Relaxed structures from a DFT study of these cases:
- a Se vacancy with added H near the interface of amorphous Al2O3 on monolayer WSe2
- a Se vacancy near the interface of amorphous Al2O3 on monolayer WSe2

They can include metastable forms and reference structures, such as a clean host or a free molecule. Learned potentials proposed many of the starting structures, and made any amorphous part.

A periodic cell (Al64H9O100Se31W16, charge -3), relaxed in r2SCAN+rVV10:
220
Lattice="13.1978 0 0 0 11.4296 0 0 0 19.3007" pbc="T T T"
Se 10.997 0.541 1.491
Se 12.678 9.063 1.548
Se 4.379 0.545 1.618
Se 7.655 0.541 1.56
Se 2.762 3.407 1.617
Se 6.06 3.396 1.628
Se 4.403 6.238 1.613
Se 7.738 6.222 1.615
Se 2.728 9.117 1.613
Se 6.053 9.109 1.6
Se 9.373 9.144 1.612
Se 1.044 0.55 1.662
Se 9.387 3.343 1.7
Se 12.661 3.483 1.696
Se 11.011 6.248 1.708
Se 1.099 6.25 1.687
W 7.714 8.144 3.248
W 12.489 10.902 3.222
W 9.337 11.173 3.211
W 11.16 2.329 3.276
W 7.663 2.37 3.294
W 1.111 2.535 3.311
W 4.399 2.455 3.294
W 2.783 5.286 3.312
W 6.066 5.309 3.289
W 9.347 5.266 3.324
W 4.391 8.147 3.258
W 1.085 8.187 3.304
W 11.075 8.19 3.281
W 2.74 11.015 3.275
W 6.052 11.025 3.271
W 12.649 5.305 3.376
H 11.012 0.486 4.101
Se 0.968 0.527 4.857
Se 4.388 0.539 4.949
Se 9.42 3.257 4.933
Se 2.765 9.123 4.942
Se 6.047 9.092 4.889
Se 9.376 9.21 4.868
Se 7.736 0.515 4.988
Se 12.65 3.343 5.042
Se 2.775 3.394 4.994
Se 6.059 3.396 4.958
Se 1.132 6.271 4.984
Se 4.425 6.262 4.954
Se 7.716 6.265 4.954
Se 10.972 6.288 4.98
Se 12.617 9.153 5.018
H 1.635 11.019 6.938
H 1.287 7.396 7.003
H 9.442 6.24 7.302
H 7.363 8.878 7.399
O 12.276 0.685 7.659
O 6.875 9.615 7.8
O 9.638 10.445 7.767
O 1.429 10.598 7.794
O 1.31 2.402 7.927
O 9.358 5.525 7.939
O 1.209 7.649 7.951
Al 10.572 0.566 8.098
O 6.763 6.235 8.143
O 4.123 7.633 8.1
O 9.045 1.288 8.257
O 6.939 3.533 8.327
Al 7.973 11.084 8.337
O 6.603 0.749 8.43
O 4.182 2.055 8.404
Al 12.883 2.277 8.417
O 11.5 3.26 8.404
O 11.956 6.036 8.425
Al 5.25 9.053 8.445
O 12.038 9.056 8.359
O 4.261 4.869 8.527
Al 12.944 10.639 8.522
O 4.189 10.444 8.617
Al 5.248 3.435 8.668
Al 12.761 7.464 8.704
Al 10.784 4.795 8.833
Al 7.838 5.071 8.805
Al 5.255 6.425 8.865
Al 4.996 0.565 8.992
Al 2.619 7.432 9.002
Al 10.473 9.569 9.024
Al 2.512 2.13 9.07
Al 8.062 2.411 9.096
Al 2.38 10.402 9.328
O 9.163 3.795 9.541
O 11.277 11.14 9.648
O 5.847 8.146 9.796
O 2.223 5.969 9.888
O 9.66 8.338 9.874
O 2.609 0.592 10.01
O 0.638 10.204 10.001
O 8.247 10.618 10.094
O 13.066 1.839 10.219
Al 3.514 4.722 10.206
O 2.782 8.786 10.172
O 2.369 3.298 10.435
O 5.149 3.518 10.517
O 0.016 7.537 10.463
O 4.829 6.049 10.642
O 5.004 0.746 10.741
O 7.639 1.882 10.707
O 7.481 5.143 10.67
O 10.497 5.595 10.669
Al 11.863 0.81 11.121
Al 0.89 6.081 11.11
Al 8.388 9.075 11.08
Al 9.089 4.502 11.24
O 13.132 4.56 11.249
Al 10.556 7.355 11.269
Al 13.073 9.314 11.348
Al 8.445 0.393 11.449
Al 0.79 2.908 11.472
Al 5.623 7.739 11.461
O 10.143 1.009 11.643
Al 6.041 1.917 11.591
Al 5.923 4.843 11.59
Al 3.417 0.711 11.653
O 11.351 8.947 11.717
O 8.939 7.566 11.952
Al 2.88 8.791 11.96
O 6.759 9.026 11.999
O 10.325 3.561 12.155
Al 11.592 4.825 12.156
O 12.541 10.93 12.222
O 3.506 10.456 12.387
O 1.778 1.077 12.547
O 1.859 6.292 12.507
O 1.204 8.962 12.527
O 8.949 10.18 12.468
O 6.952 0.506 12.587
O 12.452 1.938 12.644
O 6.308 6.457 12.643
O 4.246 7.889 12.599
O 6.484 3.398 12.659
O 11.527 6.572 12.655
O 4.205 1.983 12.797
O 1.676 3.541 13.045
O 4.377 4.872 13.016
O 8.63 5.216 13.131
Al 7.972 6.845 13.138
Al 10.698 10.08 13.065
Al 10.477 2.006 13.194
Al 0.221 0.587 13.46
Al 7.235 9.767 13.571
O 8.623 2.298 13.729
Al 2.507 5.191 13.707
O 12.107 4.392 13.816
Al 4.855 6.579 13.784
Al 2.637 2.05 13.885
Al 5.112 3.321 13.916
O 10.684 0.158 14.039
Al 7.947 3.902 14.045
Al 3.831 10.466 14.124
Al 7.435 1.095 14.175
Al 11.667 7.152 14.291
O 7.763 8.135 14.326
Al 1.065 9.039 14.272
Al 0.363 3.627 14.352
O 10.831 8.774 14.38
O 5.46 10.049 14.609
O 0.386 10.624 14.681
O 0.855 1.952 14.84
O 3.423 6.3 14.816
O 2.765 9.188 14.833
O 7.818 10.932 14.785
O 3.238 0.549 14.86
O 6.045 1.9 14.936
O 10.862 2.413 14.945
O 3.563 3.294 14.94
O 6.426 4.408 14.872
O 0.077 7.726 14.932
O 1.302 4.964 15.039
Al 11.098 4.138 15.306
O 5.687 7.087 15.421
O 10.933 6.009 15.462
Al 10.538 0.755 15.719
O 9.169 4.234 15.753
Al 7.413 7.743 16.053
Al 10.441 9.05 16.131
O 12.668 3.691 16.225
O 8.782 1.297 16.29
Al 4.259 6.53 16.326
Al 5.649 10.233 16.392
O 12.162 0.628 16.477
O 9.278 7.805 16.512
Al 0.093 10.671 16.517
Al 8.117 10.992 16.539
Al 3.118 0.6 16.636
Al 6.472 4.783 16.579
Al 9.47 6.03 16.62
O 9.82 10.594 16.554
Al 5.97 1.848 16.709
Al 0.241 1.958 16.663
Al 3.489 3.55 16.703
Al 0.759 4.872 16.712
Al 2.912 9.052 16.662
O 7.603 6.087 16.809
Al 0.076 7.894 16.777
O 7.065 9.309 16.809
O 12.038 9.16 16.864
O 1.42 0.556 17.035
Al 8.827 2.9 16.955
O 4.695 4.887 16.976
O 1.227 9.261 16.976
O 3.961 10.469 16.951
O 6.477 0.233 17.074
O 4.222 1.957 17.148
O 7.033 3.198 17.257
O 1.859 3.591 17.277
O 0.368 6.364 17.433
O 3.63 7.698 17.354
O 10.218 2.827 17.981
O 10.145 5.39 18.073
H 11.769 2.272 18.336
H 10.364 3.749 18.305
O 12.763 2.135 18.375
H 10.391 5.917 18.844
H 13.104 2.743 19.061

A periodic cell (Al64H9O100Se31W16, charge -1), relaxed in r2SCAN+rVV10:
220
Lattice="13.1978 0 0 0 11.4296 0 0 0 19.3007" pbc="T T T"
Se 1.048 0.845 1.53
Se 10.883 0.823 1.452
Se 7.569 0.864 1.5
Se 5.95 9.402 1.53
Se 9.256 9.391 1.523
Se 4.298 0.846 1.557
Se 2.669 3.717 1.564
Se 5.974 3.7 1.574
Se 4.311 6.534 1.559
Se 7.638 6.519 1.569
Se 0.978 6.554 1.618
Se 10.916 6.566 1.649
Se 2.633 9.408 1.557
Se 12.548 9.458 1.577
Se 9.307 3.671 1.658
Se 12.523 3.743 1.658
W 9.214 11.361 3.132
W 12.559 0.067 3.155
W 1.038 2.744 3.234
W 7.601 2.7 3.241
W 4.31 2.754 3.233
W 2.666 5.603 3.249
W 5.972 5.603 3.24
W 0.995 8.485 3.239
W 4.3 8.451 3.199
W 7.605 8.453 3.198
W 10.887 8.505 3.244
W 2.652 11.323 3.224
W 5.962 11.319 3.2
W 11.017 2.558 3.259
W 9.265 5.597 3.283
W 12.543 5.608 3.321
H 10.39 0.777 4.193
Se 5.942 9.408 4.844
Se 9.233 9.486 4.843
Se 4.315 0.835 4.885
Se 7.629 0.812 4.891
Se 0.973 0.872 4.9
Se 9.326 3.584 4.897
Se 2.671 3.697 4.915
Se 5.969 3.691 4.905
Se 1.017 6.578 4.92
Se 4.322 6.561 4.892
Se 7.608 6.571 4.914
Se 2.668 9.411 4.882
Se 12.519 9.579 4.851
Se 12.571 3.602 4.956
Se 10.889 6.604 4.953
H 1.314 7.418 7.027
H 1.675 11.028 7.018
H 9.457 6.22 7.369
O 12.255 0.609 7.67
H 7.383 8.559 7.715
O 6.896 9.395 7.821
O 9.635 10.325 7.79
O 1.42 10.536 7.809
O 1.315 2.291 7.926
O 9.369 5.45 7.936
O 1.236 7.607 7.985
Al 10.558 0.448 8.13
O 6.775 6.153 8.142
O 4.133 7.525 8.121
O 9.029 1.181 8.241
O 6.55 0.516 8.334
O 6.973 3.423 8.329
O 12.049 8.978 8.345
O 4.194 1.955 8.408
Al 12.885 2.195 8.442
O 11.538 3.221 8.374
O 11.958 5.994 8.378
Al 7.955 10.925 8.367
O 4.295 4.755 8.542
Al 5.243 8.95 8.491
Al 12.936 10.568 8.547
O 4.157 10.326 8.615
Al 5.279 3.318 8.701
Al 12.783 7.397 8.725
Al 10.816 4.744 8.837
Al 7.851 4.989 8.812
Al 5.271 6.322 8.894
Al 4.979 0.441 8.989
Al 2.637 7.34 9.039
Al 2.52 2.033 9.078
Al 8.148 2.358 9.114
Al 10.489 9.46 9.051
Al 2.373 10.299 9.357
O 9.209 3.729 9.547
O 11.281 11.043 9.663
O 5.847 8.033 9.832
O 2.226 5.864 9.887
O 9.662 8.227 9.884
O 2.613 0.495 10.019
O 0.638 10.103 10.011
O 8.256 10.507 10.114
O 13.067 1.746 10.226
Al 3.516 4.623 10.211
O 2.793 8.688 10.208
O 2.385 3.197 10.444
O 5.188 3.398 10.537
O 0.029 7.441 10.477
O 5.01 0.641 10.736
O 7.64 1.768 10.668
O 7.498 5.048 10.67
O 10.534 5.516 10.667
O 4.83 5.935 10.66
Al 11.869 0.726 11.146
Al 0.908 5.987 11.129
Al 8.413 8.976 11.116
Al 9.121 4.443 11.252
O 13.158 4.463 11.262
Al 10.584 7.264 11.286
Al 13.088 9.221 11.369
Al 8.454 0.297 11.456
Al 0.808 2.803 11.498
Al 5.643 7.655 11.503
Al 6.045 1.827 11.568
Al 5.934 4.754 11.6
Al 3.427 0.614 11.664
O 10.146 0.927 11.654
O 11.361 8.864 11.707
O 8.972 7.471 11.983
Al 2.895 8.682 11.998
O 6.786 8.932 12.03
O 10.34 3.476 12.162
Al 11.621 4.73 12.172
O 12.547 10.837 12.242
O 3.514 10.362 12.406
O 1.898 6.215 12.511
O 1.214 8.875 12.548
O 8.968 10.094 12.49
O 6.958 0.436 12.573
O 1.781 1.003 12.552
O 12.461 1.849 12.649
O 4.273 7.794 12.638
O 6.51 3.304 12.666
O 6.336 6.361 12.659
O 11.567 6.482 12.659
O 4.217 1.893 12.805
O 4.406 4.775 13.032
O 1.695 3.461 13.067
O 8.648 5.117 13.132
Al 10.726 10.001 13.071
Al 10.492 1.923 13.216
Al 7.999 6.752 13.167
Al 0.226 0.504 13.478
Al 7.26 9.661 13.608
Al 2.531 5.112 13.723
O 8.637 2.205 13.768
O 12.122 4.295 13.829
Al 4.893 6.476 13.816
Al 2.648 1.965 13.897
Al 5.111 3.225 13.926
O 10.711 0.079 14.05
Al 7.891 3.788 13.961
Al 3.851 10.382 14.14
Al 7.423 1.006 14.16
Al 11.709 7.069 14.294
Al 1.084 8.968 14.29
Al 0.384 3.554 14.374
O 7.787 8.039 14.358
O 10.872 8.69 14.378
O 5.48 9.961 14.632
O 0.4 10.547 14.707
O 3.46 6.202 14.843
O 7.831 10.865 14.798
O 3.244 0.465 14.872
O 6.051 1.817 14.941
O 0.855 1.868 14.857
O 6.448 4.326 14.877
O 2.782 9.106 14.853
O 10.884 2.325 14.973
O 3.571 3.209 14.958
O 0.115 7.644 14.95
O 1.313 4.905 15.051
Al 11.113 4.062 15.32
O 10.988 5.943 15.474
O 5.733 6.977 15.464
Al 10.55 0.659 15.733
O 9.253 4.176 15.842
Al 7.455 7.649 16.095
Al 10.466 8.956 16.123
O 12.696 3.613 16.245
O 8.843 1.207 16.37
Al 4.29 6.441 16.356
Al 5.67 10.152 16.413
O 12.161 0.533 16.526
O 9.31 7.715 16.521
O 9.837 10.491 16.548
Al 0.104 10.581 16.539
Al 3.127 0.525 16.647
Al 6.514 4.705 16.583
Al 8.141 10.913 16.551
Al 5.988 1.77 16.715
Al 0.212 1.864 16.664
Al 3.518 3.484 16.72
Al 0.781 4.812 16.723
Al 9.534 5.942 16.65
Al 2.931 8.97 16.675
Al 0.092 7.813 16.781
O 7.089 9.226 16.833
O 7.66 5.99 16.876
O 12.056 9.077 16.881
Al 8.865 2.825 16.982
O 4.739 4.803 17.003
O 1.246 9.177 17.01
O 3.976 10.391 16.972
O 6.499 0.156 17.091
O 1.424 0.494 17.069
O 4.238 1.879 17.165
O 7.061 3.112 17.264
O 1.91 3.595 17.337
O 3.635 7.608 17.376
O 0.284 6.272 17.472
O 10.197 2.84 18.102
O 10.326 5.439 18.129
H 11.735 2.317 18.335
H 10.358 3.792 18.335
H 11.192 5.825 18.3
O 12.732 2.13 18.395
H 13.105 2.818 18.969

A periodic cell (Al64H9O100Se31W16, net moment 1 μB), relaxed in r2SCAN+rVV10:
220
Lattice="13.1978 0 0 0 11.4296 0 0 0 19.3007" pbc="T T T"
Se 10.693 0.932 1.477
Se 7.375 0.953 1.488
Se 5.752 9.499 1.529
Se 9.055 9.473 1.492
Se 0.824 0.924 1.573
Se 4.091 0.937 1.559
Se 2.459 3.8 1.571
Se 5.769 3.786 1.575
Se 9.09 3.791 1.607
Se 12.33 3.836 1.628
Se 4.11 6.627 1.552
Se 7.433 6.614 1.562
Se 0.786 6.661 1.608
Se 10.715 6.668 1.626
Se 2.439 9.508 1.56
Se 12.354 9.553 1.57
W 9.026 11.412 3.096
W 12.321 0.091 3.201
W 10.755 2.738 3.228
W 0.811 2.84 3.242
W 4.107 2.838 3.237
W 7.432 2.812 3.229
W 2.466 5.697 3.242
W 5.77 5.694 3.233
W 4.105 8.541 3.199
W 7.413 8.547 3.19
W 0.794 8.589 3.245
W 10.699 8.602 3.235
W 2.459 11.411 3.241
W 5.765 11.416 3.198
W 9.072 5.689 3.271
W 12.344 5.71 3.3
H 11.133 1.151 4.232
Se 5.753 9.503 4.845
Se 9.044 9.579 4.836
Se 4.13 0.928 4.896
Se 7.469 0.906 4.862
Se 0.781 0.952 4.897
Se 9.105 3.707 4.905
Se 12.347 3.739 4.933
Se 2.462 3.791 4.915
Se 5.778 3.78 4.896
Se 4.122 6.649 4.889
Se 0.818 6.671 4.909
Se 7.412 6.665 4.902
Se 10.695 6.7 4.937
Se 2.479 9.495 4.888
Se 12.315 9.622 4.886
H 1.382 7.508 7.037
H 1.695 11.164 7.115
H 9.516 6.235 7.424
O 12.288 0.583 7.672
H 7.423 8.484 7.748
O 6.945 9.331 7.799
O 9.684 10.278 7.785
O 1.455 10.54 7.812
O 1.368 2.215 7.911
O 9.425 5.426 7.934
O 1.302 7.614 8.001
Al 10.597 0.401 8.139
O 6.834 6.119 8.135
O 4.191 7.49 8.12
O 9.07 1.142 8.22
O 6.585 0.442 8.303
O 7.031 3.384 8.319
O 12.007 5.99 8.345
O 12.104 8.956 8.339
O 4.248 1.919 8.4
Al 12.936 2.163 8.447
O 11.616 3.222 8.355
Al 7.997 10.869 8.366
O 4.355 4.719 8.534
Al 5.293 8.918 8.495
O 4.195 10.286 8.605
Al 12.976 10.55 8.572
Al 5.337 3.281 8.701
Al 12.842 7.378 8.73
Al 10.883 4.732 8.835
Al 7.908 4.955 8.811
Al 5.33 6.288 8.894
Al 5.024 0.399 8.982
Al 2.575 1.994 9.077
Al 8.216 2.329 9.111
Al 2.701 7.31 9.051
Al 10.54 9.418 9.053
Al 2.417 10.264 9.362
O 9.274 3.696 9.538
O 11.329 11.007 9.665
O 5.905 8.001 9.833
O 2.275 5.829 9.875
O 9.717 8.185 9.883
O 2.666 0.461 10.02
O 0.689 10.061 10.017
O 8.311 10.465 10.11
O 13.117 1.71 10.222
Al 3.568 4.59 10.201
O 2.853 8.656 10.216
O 2.433 3.165 10.431
O 5.241 3.363 10.532
O 0.081 7.404 10.479
O 7.691 1.724 10.65
O 5.062 0.603 10.728
O 7.555 5.008 10.663
O 10.6 5.486 10.658
O 4.881 5.9 10.654
Al 0.966 5.952 11.129
Al 8.472 8.938 11.122
Al 11.921 0.697 11.155
Al 9.186 4.414 11.245
O 0.018 4.428 11.262
Al 10.645 7.231 11.29
Al 13.142 9.185 11.38
Al 8.508 0.26 11.452
Al 0.865 2.767 11.501
Al 5.704 7.629 11.507
Al 6.098 1.789 11.556
Al 5.984 4.724 11.593
Al 3.482 0.576 11.664
O 10.197 0.899 11.654
O 11.414 8.832 11.706
O 9.032 7.434 11.986
Al 2.952 8.643 12.007
O 6.847 8.901 12.036
O 10.397 3.445 12.159
Al 11.682 4.695 12.174
O 12.6 10.805 12.245
O 3.57 10.329 12.41
O 1.834 0.974 12.549
O 1.967 6.187 12.502
O 9.026 10.063 12.49
O 7.013 0.409 12.565
O 12.517 1.818 12.646
O 4.336 7.762 12.644
O 1.27 8.842 12.553
O 6.563 3.267 12.654
O 6.398 6.327 12.654
O 11.627 6.448 12.66
O 4.273 1.859 12.8
O 4.468 4.742 13.03
O 1.755 3.431 13.065
O 8.706 5.079 13.13
Al 10.784 9.971 13.074
Al 10.547 1.894 13.222
Al 8.06 6.717 13.172
Al 0.281 0.474 13.48
Al 7.323 9.625 13.617
Al 2.595 5.085 13.719
O 8.692 2.174 13.78
O 12.181 4.262 13.83
Al 4.96 6.443 13.818
Al 2.704 1.934 13.895
Al 5.161 3.19 13.922
Al 7.919 3.745 13.914
O 10.77 0.051 14.051
Al 3.913 10.353 14.142
Al 7.471 0.974 14.152
Al 11.775 7.04 14.294
Al 1.145 8.943 14.294
Al 0.447 3.528 14.373
O 7.854 8.006 14.364
O 10.938 8.661 14.379
O 5.542 9.931 14.635
O 0.459 10.521 14.714
O 3.526 6.171 14.845
O 7.893 10.843 14.8
O 3.299 0.435 14.872
O 0.907 1.839 14.858
O 6.104 1.786 14.938
O 6.513 4.292 14.87
O 2.844 9.078 14.855
O 10.948 2.295 14.98
O 3.626 3.178 14.957
O 1.373 4.882 15.045
O 0.18 7.616 14.953
Al 11.176 4.036 15.324
O 11.066 5.921 15.482
O 5.806 6.936 15.469
Al 10.608 0.626 15.736
O 9.36 4.156 15.901
Al 7.527 7.616 16.104
Al 10.531 8.922 16.124
O 12.764 3.588 16.249
O 8.922 1.179 16.407
Al 4.358 6.412 16.358
Al 5.732 10.124 16.416
O 12.214 0.5 16.542
O 9.377 7.683 16.534
O 9.897 10.455 16.546
Al 0.163 10.551 16.543
Al 3.183 0.501 16.646
Al 6.586 4.68 16.574
Al 8.205 10.888 16.553
Al 6.05 1.745 16.713
Al 0.254 1.832 16.656
Al 3.585 3.462 16.719
Al 0.851 4.793 16.718
Al 9.617 5.911 16.671
Al 2.995 8.942 16.674
Al 0.154 7.784 16.779
O 7.15 9.197 16.838
O 7.734 5.957 16.893
O 12.119 9.048 16.89
Al 8.935 2.801 17.006
O 4.811 4.774 17.004
O 1.309 9.149 17.018
O 4.035 10.367 16.976
O 6.562 0.131 17.093
O 1.479 0.478 17.08
O 4.298 1.854 17.167
O 7.124 3.085 17.266
O 1.989 3.603 17.356
O 3.704 7.583 17.378
O 0.336 6.244 17.481
O 10.231 2.842 18.18
O 10.45 5.446 18.152
H 11.355 5.775 18.217
H 11.77 2.34 18.336
O 12.77 2.141 18.396
H 10.411 3.804 18.359
H 13.163 2.864 18.906

A periodic cell (Al64H9O100Se31W16, net moment 1 μB), relaxed in r2SCAN+rVV10:
220
Lattice="13.1978 0 0 0 11.4296 0 0 0 19.3007" pbc="T T T"
Se 10.646 0.943 1.472
Se 8.952 3.813 1.542
Se 8.989 9.509 1.541
Se 12.292 9.499 1.544
Se 0.734 0.881 1.604
Se 4.035 0.909 1.589
Se 7.368 0.904 1.57
Se 2.378 3.756 1.589
Se 5.683 3.758 1.588
Se 12.288 3.831 1.586
Se 0.73 6.636 1.598
Se 4.036 6.606 1.562
Se 7.341 6.631 1.566
Se 10.636 6.647 1.601
Se 2.38 9.488 1.575
Se 5.686 9.495 1.561
W 10.6 2.832 3.141
W 7.365 2.815 3.238
W 2.391 5.665 3.246
W 5.694 5.676 3.24
W 8.984 5.678 3.249
W 4.038 8.515 3.219
W 7.345 8.543 3.22
W 0.721 8.552 3.248
W 10.641 8.564 3.228
W 5.706 11.393 3.241
W 9.102 11.399 3.194
W 12.183 11.369 3.2
W 0.712 2.81 3.25
W 4.03 2.811 3.26
W 12.272 5.689 3.27
W 2.388 11.379 3.258
H 10.658 0.477 4.207
Se 0.65 0.891 4.875
Se 4.049 0.907 4.925
Se 7.436 0.9 4.879
Se 9.02 3.723 4.902
Se 12.219 3.714 4.894
Se 2.366 3.758 4.923
Se 5.703 3.762 4.909
Se 0.736 6.628 4.906
Se 4.044 6.617 4.901
Se 7.341 6.643 4.905
Se 10.623 6.66 4.916
Se 2.403 9.463 4.899
Se 5.681 9.479 4.88
Se 9.006 9.518 4.874
Se 12.245 9.527 4.915
H 1.4 7.533 7.03
H 1.698 11.191 7.125
H 9.535 6.237 7.423
O 12.3 0.587 7.676
H 7.442 8.484 7.756
O 6.964 9.332 7.798
O 9.7 10.282 7.786
O 1.467 10.552 7.811
O 1.385 2.206 7.905
O 9.443 5.429 7.934
O 1.319 7.621 7.995
Al 10.611 0.405 8.141
O 6.853 6.125 8.137
O 4.208 7.492 8.115
O 9.084 1.145 8.219
O 6.599 0.441 8.3
O 7.049 3.388 8.318
O 12.022 5.997 8.343
O 12.122 8.961 8.341
O 4.266 1.923 8.398
Al 12.953 2.165 8.446
O 11.637 3.227 8.359
Al 8.013 10.871 8.367
O 4.373 4.723 8.531
Al 5.309 8.921 8.49
O 4.209 10.289 8.601
Al 12.991 10.557 8.577
Al 5.355 3.284 8.698
Al 12.86 7.383 8.726
Al 10.901 4.736 8.834
Al 7.926 4.959 8.811
Al 5.347 6.292 8.892
Al 5.038 0.401 8.98
Al 2.719 7.314 9.045
Al 2.592 1.997 9.073
Al 8.233 2.334 9.11
Al 10.557 9.421 9.054
Al 2.433 10.268 9.359
O 9.292 3.699 9.538
O 11.344 11.009 9.668
O 5.918 8.006 9.831
O 2.292 5.832 9.869
O 9.732 8.186 9.881
O 2.684 0.464 10.017
O 0.707 10.065 10.018
O 8.329 10.468 10.109
O 13.136 1.71 10.221
Al 3.585 4.593 10.196
O 2.869 8.659 10.212
O 2.45 3.168 10.426
O 5.259 3.365 10.53
O 0.101 7.407 10.475
O 7.707 1.727 10.648
O 5.08 0.604 10.725
O 7.573 5.011 10.663
O 10.618 5.488 10.656
O 4.898 5.902 10.652
Al 0.985 5.954 11.125
Al 8.491 8.941 11.121
Al 11.938 0.7 11.155
Al 9.204 4.417 11.244
O 0.037 4.43 11.259
Al 10.663 7.232 11.287
Al 13.16 9.186 11.378
Al 8.526 0.263 11.451
Al 0.884 2.769 11.499
Al 5.722 7.634 11.505
Al 6.114 1.791 11.554
Al 6.001 4.727 11.591
Al 3.5 0.578 11.662
O 10.214 0.902 11.653
O 11.432 8.834 11.701
O 9.051 7.436 11.986
Al 2.97 8.646 12.003
O 6.866 8.904 12.034
O 10.415 3.448 12.157
Al 11.702 4.697 12.172
O 12.616 10.806 12.246
O 3.588 10.331 12.407
O 1.852 0.977 12.546
O 1.988 6.188 12.497
O 9.045 10.066 12.489
O 7.031 0.411 12.563
O 12.535 1.819 12.644
O 4.354 7.765 12.642
O 1.289 8.844 12.551
O 6.581 3.269 12.651
O 6.417 6.331 12.651
O 11.648 6.451 12.656
O 4.292 1.861 12.797
O 4.488 4.745 13.029
O 1.774 3.433 13.063
O 8.724 5.081 13.128
Al 10.804 9.974 13.071
Al 10.565 1.897 13.221
Al 8.079 6.719 13.171
Al 0.3 0.477 13.478
Al 7.343 9.627 13.616
Al 2.614 5.088 13.717
O 8.71 2.176 13.779
O 12.201 4.263 13.827
Al 4.979 6.446 13.816
Al 2.723 1.936 13.892
Al 5.179 3.192 13.92
Al 7.935 3.746 13.908
O 10.787 0.055 14.049
Al 3.933 10.355 14.138
Al 7.489 0.976 14.15
Al 11.795 7.044 14.289
Al 1.165 8.946 14.291
Al 0.467 3.531 14.372
O 7.874 8.009 14.363
O 10.958 8.664 14.375
O 5.562 9.933 14.632
O 0.479 10.523 14.711
O 3.546 6.174 14.843
O 7.911 10.846 14.798
O 3.318 0.437 14.869
O 0.926 1.841 14.854
O 6.123 1.789 14.936
O 6.533 4.294 14.868
O 0.2 7.619 14.949
O 2.863 9.08 14.852
O 10.967 2.298 14.978
O 3.645 3.18 14.956
O 1.393 4.886 15.042
Al 11.196 4.039 15.321
O 11.085 5.924 15.476
O 5.826 6.938 15.466
Al 10.627 0.629 15.734
O 9.382 4.158 15.902
Al 7.548 7.618 16.103
Al 10.551 8.924 16.12
O 12.785 3.59 16.245
O 8.942 1.182 16.405
Al 4.379 6.414 16.356
Al 5.752 10.127 16.413
O 12.233 0.501 16.538
O 9.398 7.685 16.533
O 9.916 10.457 16.544
Al 0.184 10.553 16.54
Al 3.203 0.504 16.642
Al 6.607 4.682 16.572
Al 8.224 10.891 16.551
Al 6.069 1.747 16.711
Al 0.272 1.832 16.651
Al 3.607 3.465 16.717
Al 0.871 4.796 16.716
Al 9.639 5.913 16.667
Al 3.015 8.944 16.671
Al 0.173 7.786 16.775
O 7.17 9.199 16.837
O 7.755 5.96 16.892
O 12.139 9.05 16.887
Al 8.955 2.803 17.007
O 4.832 4.777 17.001
O 1.329 9.151 17.015
O 4.055 10.37 16.973
O 6.582 0.133 17.091
O 1.499 0.479 17.075
O 4.318 1.856 17.165
O 7.144 3.087 17.264
O 2.013 3.61 17.355
O 3.725 7.586 17.375
O 0.353 6.247 17.476
O 10.482 5.443 18.141
O 10.249 2.842 18.183
H 11.389 5.769 18.202
H 11.797 2.342 18.335
O 12.794 2.139 18.391
H 10.435 3.803 18.358
H 13.193 2.852 18.911
